Computed values

At the ωB97X-D3(BJ) level, gaseous IrH(SiCl3)(EtCp) shows a total dipole moment of 4.13 D. At the ωB97M-V without VV10//ωB97X-D3(BJ) level, gaseous TiCl3(dmp) (name: trichloro(3-dimethylaminopropyl)titanium) shows a permanent dipole moment of 6.32 D. According to ωB97X-D3(BJ), gaseous MoClF3 has a total dipole moment of 0.79 D. According to ωB97X-D3(BJ), gaseous MoO(Si(CH3)3(O))Cl3 has a total dipole moment of 4.74 D. At the ωB97X-D3(BJ) level, gaseous SiH2IOC(CF3)(CHC(CF3)(O)) shows a total dipole moment of 1.01 D. At the ωB97X-D3(BJ) level, gaseous Zr(SiHCl2)F3 shows a total dipole moment of 1.64 D. According to rev-vdW-DF2, gaseous Fe(C5Me5)(C11H11) (C11H11 has SMILES Cc1ccc(C)[c-]2cccc12) (from the crystal with space group P21/c, Z = 4 per primitive cell) has a permanent dipole moment of 1.33 D and a mean Fe-C bond length of 2.045 angstrom. At the rev-vdW-DF2 level, gaseous Cu3(C4H2F3N2)3 (C4H2F3N2 has SMILES FC(F)(F)c1cc[n-]n1) (from the crystal with space group P21/c, Z = 8 per primitive cell) shows a permanent dipole moment of 5.16 D and a mean Cu-N bond length of 1.844 angstrom.